wurtzite GaN with As on 4.17% of the anion sites, stress-free, Ga48N46As2 cell; r2SCAN+rVV10; volume/cation: 23.32 Å³; c/a axial ratio: 1.628; mean wurtzite internal parameter u: 0.3768
Cd-doped wurtzite ZnS with Cd on 4.17% of cation sites, stress-free, one quasi-random Zn46Cd2S48 cell, uniform polarization reversal through the layered hexagonal structure; r2SCAN+rVV10; transition-state cell volume normalised by the number of cation sites: 39.37 Å³; transition-state c/a ratio: 1.469; theoretical band gap (at the transition state): 1.85 eV
La,H-codoped polar orthorhombic ZrO2 (Pca2₁) with La on 3.12% of cation sites and H on 1.56% of anion sites, stress-free, one quasi-random Zr31LaO63H cell, lowest unconstrained path found for polarization reversal in 32 formula units; r2SCAN+rVV10; transition-state cell volume normalised by the number of cation sites: 34.30 Å³; theoretical band gap (at the transition state): 4.53 eV
wurtzite GaN with Mg on 8.33% of the cation sites and Ti on 8.33% of the cation sites, (0001) film at -2% biaxial strain, one quasi-random Ga40Mg4Ti4N48 cell, uniform polarization reversal through the layered hexagonal structure; r2SCAN+rVV10; transition-state cell volume normalised by the number of cation sites: 21.94 Å³; transition-state c/a ratio: 1.637; theoretical band gap (at the transition state): 2.27 eV
Ti-doped t-HfO2 (P42/nmc, 12.5% Ti on cation sites), clamped to the polar phase's (111) plane at -2% biaxial strain, in its own lowest orientation, one quasi-random Hf28Ti4O64 cell; r2SCAN+rVV10 (remark: the tetragonal cell is distorted, and is tetragonal only on average); volume/cation: 32.74 Å³; mean biaxial stress (tension positive): -2.3 GPa
Y-doped wurtzite Al0.67Sc0.33N with Y on 16.7% of cation sites, (0001) film at -2% biaxial strain, one quasi-random Al24Sc16Y8N48 cell, lowest unconstrained path found for polarization reversal in 48 formula units; r2SCAN+rVV10; transition-state cell volume normalised by the number of cation sites: 25.06 Å³; transition-state c/a ratio: 1.559; theoretical band gap (at the transition state): 3.02 eV
polar o-Hf0.5Zr0.5O2 co-doped on the cation sublattice with La (9.38%) and V (9.38%), stress-free, one quasi-random Hf13Zr13La3V3O64 cell; r2SCAN+rVV10 (remark: the polar phase is strongly distorted); volume/cation: 34.91 Å³; ⟨δ_polar⟩ of the anions from fluorite sites: 0.171 Å
polar Pca2₁ phase of Hf0.5Zr0.5O2 with 12.5 cat.% Sc and compensating vacancies on 3.12% of O sites, (001) film at +2% biaxial strain, one quasi-random Hf14Zr14Sc4O62 cell, uniform polarization reversal with the polar and spacer layers swapping roles; r2SCAN+rVV10; transition-state cell volume normalised by the number of cation sites: 34.50 Å³; theoretical band gap (at the transition state): 3.93 eV
polar orthorhombic (Pca21) HfO2 with Si on 3.12% of the cation sites and Ce on 3.12% of the cation sites, stress-free, one quasi-random Hf30SiCeO64 cell, lowest unconstrained path found for polarization reversal in 32 formula units; r2SCAN+rVV10 (remark: the saddle is unconfirmed); transition-state cell volume normalised by the number of cation sites: 33.40 Å³; theoretical band gap (at the transition state): 2.55 eV
planar-constrained hexagonal h-AlN with 8.33% of the cations replaced by Y, clamped to the wurtzite phase's (0001) plane at -3% biaxial strain, one quasi-random Al44Y4N48 cell; r2SCAN+rVV10; volume/cation: 22.79 Å³; c/a axial ratio: 1.817; mean biaxial stress (tension positive): -20.6 GPa
Zn-Hf co-doped wurtzite AlN with 16.7% Zn and 16.7% Hf on the cation sites, (0001) film at -2% biaxial strain, one quasi-random Al32Zn8Hf8N48 cell, lowest unconstrained path found for polarization reversal in 48 formula units; r2SCAN+rVV10; transition-state cell volume normalised by the number of cation sites: 22.48 Å³; transition-state c/a ratio: 1.662; theoretical band gap (at the transition state): 2.05 eV
polar Pca2₁ phase of ZrO2 with 3.12 cat.% Be and compensating vacancies on 1.56% of O sites, clamped to the polar phase's (111) plane at -2% biaxial strain, in its own lowest orientation, one quasi-random Zr31BeO63 cell; r2SCAN+rVV10; volume/cation: 33.09 Å³; mean biaxial stress (tension positive): -8.0 GPa
antipolar orthorhombic (Pbca) Hf0.5Zr0.5O2 with Se on 3.12% of the anion sites, stress-free, one quasi-random Hf16Zr16O62Se2 cell; r2SCAN+rVV10; volume/cation: 34.06 Å³
polar Pca2₁ phase of HfO2 with 6.25 cat.% Ba and compensating vacancies on 3.12% of O sites, (111) film at +2% biaxial strain, one quasi-random Hf30Ba2O62 cell, lowest unconstrained path found for polarization reversal in 32 formula units; r2SCAN+rVV10; transition-state cell volume normalised by the number of cation sites: 34.37 Å³; theoretical band gap (at the transition state): 4.41 eV
antipolar orthorhombic (Pbca) ZrO2 with Ba on 6.25% of the cation sites and Ta on 12.5% of the cation sites, stress-free, one quasi-random Zr26Ta4Ba2O64 cell; r2SCAN+rVV10; volume/cation: 34.21 Å³
polar Pca2₁ phase of Hf0.5Zr0.5O2 with 6.25 cat.% Ca and compensating vacancies on 3.12% of O sites, clamped to the polar phase's (111) plane at 0% biaxial strain, in its own lowest orientation, one quasi-random Hf15Zr15Ca2O62 cell; r2SCAN+rVV10; volume/cation: 33.85 Å³; mean biaxial stress (tension positive): 0.1 GPa
rock salt ZnO with Li on 16.7% of the cation sites and Y on 16.7% of the cation sites, stress-free, one quasi-random Zn32Li8Y8O48 cell; r2SCAN+rVV10; volume/cation: 20.64 Å³
antipolar orthorhombic (Pbca) HfO2 with Sr on 6.25% of the cation sites and compensating vacancies on 3.12% of the O sites, clamped to the polar phase's (001) plane at -2% biaxial strain, in its own lowest orientation, one quasi-random Hf30Sr2O62 cell; r2SCAN+rVV10; volume/cation: 33.26 Å³; mean biaxial stress (tension positive): -2.6 GPa
polar o-ZrO2 co-doped on the cation sublattice with Sc (6.25%) and Mo (3.12%), stress-free, one quasi-random Zr29Sc2MoO64 cell, lowest unconstrained path found for polarization reversal in 32 formula units; r2SCAN+rVV10; transition-state cell volume normalised by the number of cation sites: 33.99 Å³; theoretical band gap (at the transition state): 2.67 eV
antipolar o-Hf0.5Zr0.5O2 (Pbca) doped with 3.12 cat.% Sc and with F on 1.56% of the anion sites, stress-free, one quasi-random Zr16Hf15ScO63F cell; r2SCAN+rVV10; volume/cation: 33.27 Å³
polar Pca2₁ phase of Hf0.5Zr0.5O2 with 3.12 cat.% Mg and compensating vacancies on 1.56% of O sites, (001) film at +1% biaxial strain, one quasi-random Zr16Hf15MgO63 cell, uniform polarization reversal through the tetragonal structure; r2SCAN+rVV10; transition-state cell volume normalised by the number of cation sites: 33.99 Å³; theoretical band gap (at the transition state): 4.49 eV
Li/P co-doped zinc-blende AlN (4.17% Li and 4.17% P, as fractions of cation sites), stress-free, one quasi-random Al44Li2P2N48 cell; r2SCAN+rVV10; volume/cation: 20.71 Å³
Mg-substituted polar orthorhombic ZrO2 with Mg on 3.12% of cation sites, having compensating vacancies on 1.56% and uncompensated vacancies on 1.56% of its O sites, stress-free, one quasi-random Zr31MgO62 cell, uniform polarization reversal through the tetragonal structure; r2SCAN+rVV10; transition-state cell volume normalised by the number of cation sites: 33.84 Å³; theoretical band gap (at the transition state): 1.67 eV
wurtzite AlN with B on 4.17% of the cation sites and Gd on 4.17% of the cation sites, stress-free, one quasi-random Al44B2Gd2N48 cell, uniform polarization reversal through the layered hexagonal structure; r2SCAN+rVV10 (remark: 4f levels left out); transition-state cell volume normalised by the number of cation sites: 19.90 Å³; transition-state c/a ratio: 1.300; theoretical band gap (at the transition state): 3.27 eV
wurtzite AlN with Mg on 16.7% of the cation sites and Zr on 16.7% of the cation sites, (0001) film at -1% biaxial strain, one quasi-random Al32Mg8Zr8N48 cell, uniform polarization reversal through the layered hexagonal structure; r2SCAN+rVV10; transition-state cell volume normalised by the number of cation sites: 20.53 Å³; transition-state c/a ratio: 1.433; theoretical band gap (at the transition state): 1.01 eV
antipolar orthorhombic (Pbca) Hf0.75Zr0.25O2 doped with 6.25 cat.% Ge, stress-free, one quasi-random Hf23Zr7Ge2O64 cell; r2SCAN+rVV10; volume/cation: 32.72 Å³
Pca2₁ Hf0.5Zr0.5O2 with 12.5% Ce on the cation sites, clamped to the polar phase's (001) plane at +2% biaxial strain, in its own lowest orientation, one quasi-random Hf14Zr14Ce4O64 cell; r2SCAN+rVV10; volume/cation: 35.26 Å³; mean biaxial stress (tension positive): 5.8 GPa
N-doped monoclinic Hf0.5Zr0.5O2 (P21/c) with N on 3.12% of anion sites and charge-compensating vacancies on 1.56% of O sites, clamped to the polar phase's (111) plane at 0% biaxial strain, in its own lowest orientation, one quasi-random Hf16Zr16O61N2 cell; r2SCAN+rVV10 (remark: the monoclinic phase is strongly distorted); volume/cation: 35.31 Å³; mean biaxial stress (tension positive): 3.4 GPa
rock salt GaN with Cr on 16.7% of the cation sites, stress-free, one quasi-random Ga40Cr8N48 cell; r2SCAN+rVV10 (remark: an electronic state is unsure); volume/cation: 18.58 Å³; total magnetic moment of the cell (spin only, ferromagnetic initialization): 24 Bohr magnetons
polar o-ZrO2 co-doped on the cation sublattice with Ca (3.12%) and W (3.12%), stress-free, one quasi-random Zr30CaWO64 cell, uniform polarization reversal with oxygen crossing the cation planes, through Pbcm; r2SCAN+rVV10; transition-state cell volume normalised by the number of cation sites: 33.15 Å³; theoretical band gap (at the transition state): 2.86 eV
layered hexagonal phase of AlN containing lithium at 4.17% and silicon at 8.33% of the cation sites, constrained to stay flat, stress-free, one quasi-random Al42Si4Li2N48 cell; r2SCAN+rVV10; volume/cation: 19.21 Å³; c/a axial ratio: 1.255